1. a-InGaZnO (In:Ga:Zn = 3:1:2), O atom (neighbours Zn at 1.97 Å (which has 4 O), Zn at 2.02 Å (4 O), In at 2.08 Å (5 O), Zn at 2.10 Å (5 O); 2.47 Å from the defect) at an O vacancy (charge +2; the missing O was bonded to 2 In and 2 Zn; nearest metals Zn at 2.1 Å, In at 2.4 Å, In at 2.5 Å, Zn at 2.5 Å and In at 3.2 Å), smeared by 1 eV, energy axis anchored to the peak position measured for ZnO: r2SCAN with half a core hole (remark: such values missed their lab check; a learned potential made the glass) peak energy of the O K-edge absorption (5th of 5 peaks) 544.4 eV
2. a-InGaZnO (In:Ga:Zn = 1:1:2), O atom (neighbours Ga at 1.88 Å (which has 5 O), Zn at 1.92 Å (4 O), In at 2.10 Å (5 O)), undefected host, quenched structure no. 1, broadening width 1 eV, energies corrected to reproduce the experimental peak in ZnO: r2SCAN with half a core hole (remark: such values missed their lab check; a learned potential made the glass) peak energy of the O K-edge absorption (5th of 5 peaks) 543.8 eV
3. amorphous oxide of In and Ga in the atomic ratio 3:1, O atom (neighbours Ga at 1.88 Å (which has 4 O), Ga at 1.94 Å (5 O), In at 2.12 Å (5 O); 2.93 Å from the defect) at an O vacancy (charge 0; the missing O was bonded to 3 In and 1 Ga; nearest metals Ga at 1.6 Å, In at 1.9 Å, In at 2.4 Å, In at 2.5 Å and In at 3.7 Å), smeared by 1 eV, energy axis anchored to the peak position measured for ZnO: LAK with a full core hole on r2SCAN geometries (remark: such values missed their lab check; a learned potential made the glass) peak energy of the O K-edge absorption (5th of 5 peaks) 544.5 eV
4. a-InGaZnO (In:Ga:Zn = 5:1:6), O atom (neighbours Zn at 1.98 Å (which has 4 O), In at 2.07 Å (4 O), Zn at 2.09 Å (4 O), Zn at 2.13 Å (4 O); 2.54 Å from the defect) at an O vacancy (charge +2; the missing O was bonded to 2 In and 2 Zn; nearest metals In at 2.5 Å, Zn at 2.6 Å, Zn at 2.6 Å, Zn at 2.6 Å and In at 2.7 Å), smeared by 1 eV, energy axis anchored to the peak position measured for ZnO: LAK with a full core hole on r2SCAN geometries (remark: such values missed their lab check; a learned potential made the glass) peak energy of the O K-edge absorption (5th of 5 peaks) 544.8 eV
5. amorphous oxide of In and Zn in the atomic ratio 1:1, O atom (neighbours Zn at 2.02 Å (which has 3 O), Zn at 2.03 Å (5 O), In at 2.06 Å (5 O), In at 2.15 Å (5 O); 2.67 Å from the defect) at an O vacancy (charge 0; the missing O was bonded to 3 In and 1 Zn; nearest metals Zn at 1.8 Å, In at 2.0 Å, In at 2.5 Å, In at 2.7 Å and Zn at 2.8 Å), smeared by 1 eV, energy axis anchored to the peak position measured for ZnO: r2SCAN with half a core hole (remark: such values missed their lab check; a learned potential made the glass) peak energy of the O K-edge absorption (5th of 5 peaks) 545.9 eV
6. amorphous oxide of In and Ga in the atomic ratio 1:1, O atom (neighbours Ga at 1.89 Å (which has 4 O), In at 2.08 Å (4 O), In at 2.18 Å (5 O); 2.12 Å from the defect) at an O vacancy (charge +2; the missing O was bonded to 2 In and 1 Ga; nearest metals In at 2.2 Å, In at 2.4 Å, Ga at 2.8 Å, Ga at 3.1 Å and Ga at 3.4 Å), smeared by 1 eV, energy axis anchored to the peak position measured for ZnO: r2SCAN with half a core hole (remark: such values missed their lab check; a learned potential made the glass; includes a lasting rearrangement of the glass) peak energy of the O K-edge absorption (5th of 6 peaks) 544.4 eV, peak energy of the O K-edge absorption (6th of 6 peaks) 547.0 eV
7. amorphous InGaZnO4, O atom (of a hydroxyl; neighbours Zn at 1.99 Å (which has 4 O), Zn at 2.04 Å (6 O), In at 2.15 Å (6 O); H at 1.007 Å; 1.01 Å from the defect) at interstitial H (charge +1; as a hydroxyl; nearest metals Zn at 2.3 Å, Zn at 2.3 Å, Zn at 2.6 Å, Zn at 2.6 Å and In at 2.8 Å), smeared by 1 eV, energy axis anchored to the peak position measured for ZnO: r2SCAN with a full core hole (remark: such values missed their lab check; a learned potential made the glass) peak energy of the O K-edge absorption (5th of 5 peaks) 546.0 eV
8. a-InGaZnO (In:Ga:Zn = 2:1:2), O atom (neighbours Zn at 1.93 Å (which has 4 O), In at 2.09 Å (5 O), In at 2.14 Å (6 O); 2.01 Å from the defect) at an O vacancy (charge +2; the missing O was bonded to 2 In and 2 Zn; nearest metals Zn at 1.8 Å, In at 2.3 Å, Zn at 2.9 Å, In at 2.9 Å and Zn at 3.2 Å), smeared by 1 eV, energy axis anchored to the peak position measured for ZnO: r2SCAN with a full core hole (remark: such values missed their lab check; a learned potential made the glass) peak energy of the O K-edge absorption (5th of 6 peaks) 542.9 eV, peak energy of the O K-edge absorption (6th of 6 peaks) 547.0 eV
9. a-InGaZnO (In:Ga:Zn = 5:1:3), O atom (neighbours Zn at 1.90 Å (which has 5 O), In at 2.02 Å (5 O), In at 2.14 Å (6 O)), undefected host, quenched structure no. 4, broadening width 1 eV, energies corrected to reproduce the experimental peak in ZnO: r2SCAN with half a core hole (remark: such values missed their lab check; a learned potential made the glass) peak energy of the O K-edge absorption (5th of 5 peaks) 545.0 eV
10. amorphous In-Ga-Zn oxide (In:Ga:Zn = 3:1:1), O atom (neighbours Zn at 1.91 Å (which has 4 O), Zn at 2.03 Å (5 O), In at 2.16 Å (6 O), Zn at 2.28 Å (5 O)), defect-free, quenched sample 1, 1 eV broadening, energy scale calibrated to ZnO's measured peak: r2SCAN with a full core hole (remark: such values missed their lab check; a learned potential made the glass) peak energy of the O K-edge absorption (5th of 5 peaks) 546.1 eV
11. a-InGaZnO (In:Ga:Zn = 4:2:3), O atom (neighbours Zn at 2.02 Å (which has 4 O), In at 2.04 Å (5 O), Zn at 2.11 Å (5 O), In at 2.12 Å (6 O)), undefected host, quenched structure no. 1, broadening width 1 eV, energies corrected to reproduce the experimental peak in ZnO: LAK with a full core hole on r2SCAN geometries (remark: such values missed their lab check; a learned potential made the glass) peak energy of the O K-edge absorption (5th of 5 peaks) 546.4 eV
12. a-InGaZnO (In:Ga:Zn = 1:3:6), O atom (neighbours Zn at 1.97 Å (which has 4 O), Zn at 2.08 Å (4 O), In at 2.11 Å (5 O)), undefected host, quenched structure no. 3, broadening width 1 eV, energies corrected to reproduce the experimental peak in ZnO: r2SCAN with half a core hole (remark: such values missed their lab check; a learned potential made the glass) peak energy of the O K-edge absorption (5th of 5 peaks) 542.1 eV
13. a-InGaZnO (In:Ga:Zn = 2:1:1), O atom (neighbours In at 2.07 Å (which has 5 O), In at 2.12 Å (6 O), In at 2.15 Å (6 O)), undefected host, quenched structure no. 1, broadening width 1 eV, energies corrected to reproduce the experimental peak in ZnO: r2SCAN with a full core hole (remark: such values missed their lab check; a learned potential made the glass) peak energy of the O K-edge absorption (5th of 5 peaks) 545.9 eV
14. a-InGaZnO (In:Ga:Zn = 1:1:4), O atom (neighbours Zn at 1.90 Å (which has 4 O), Zn at 1.90 Å (4 O), In at 2.10 Å (5 O)), undefected host, quenched structure no. 1, broadening width 1 eV, energies corrected to reproduce the experimental peak in ZnO: r2SCAN with half a core hole (remark: such values missed their lab check; a learned potential made the glass) peak energy of the O K-edge absorption (5th of 5 peaks) 546.2 eV
15. a-InGaZnO (In:Ga:Zn = 4:1:1), O atom (neighbours Ga at 1.86 Å (which has 4 O), In at 2.05 Å (5 O), In at 2.10 Å (5 O)), undefected host, quenched structure no. 3, broadening width 1 eV, energies corrected to reproduce the experimental peak in ZnO: LAK with a full core hole on r2SCAN geometries (remark: such values missed their lab check; a learned potential made the glass) peak energy of the O K-edge absorption (5th of 5 peaks) 546.7 eV
16. a-InGaZnO (In:Ga:Zn = 1:2:1), O atom (neighbours Ga at 1.84 Å (which has 4 O), Ga at 1.89 Å (4 O), In at 2.17 Å (5 O); 2.66 Å from the defect) at an O vacancy (charge 0; the missing O was bonded to 3 Ga; nearest metals Ga at 1.6 Å, Ga at 1.6 Å, Ga at 2.4 Å, Ga at 3.2 Å and Zn at 3.4 Å), smeared by 1 eV, energy axis anchored to the peak position measured for ZnO: r2SCAN with a full core hole (remark: such values missed their lab check; a learned potential made the glass) peak energy of the O K-edge absorption (5th of 5 peaks) 546.1 eV